formula & symmetry & case & functional & calculated minimum direct band gap [eV] \\
\hline
Ba2SrAs2 & P-3m1, No. 164 & +1.5% biaxial strain in the (0001) plane & MGGAC & 1.257 \\
MgCdZnS3 & P1, No. 1 & - & evGW@r2SCAN & 3.984 \\
ZrPtS3Te & P3m1 & +1% biaxial strain in the (0001) plane & HSEsol+SOC & 0.977 \\
layered hexagonal MgMoN2 & - & +2% uniaxial strain along [0001], other dimensions held & r2SCAN+SOC & 1.807 \\
NaYAs2O7 & C2 & -1% uniaxial strain along [100] & r2SCAN+D3(BJ)-ATM & 4.673 \\
BaCdH2O2F2 & Pm, No. 6 & - & HSE06 & 4.959 \\
calcium peroxide & Immm, No. 71 & -1.5% biaxial strain in the (100) plane & r2SCAN & 3.000 \\
ordered AlP0.75As0.25 & P-4m2, No. 115 & +2% biaxial strain in the (001) plane & DD-RSH-CAM & 2.084 \\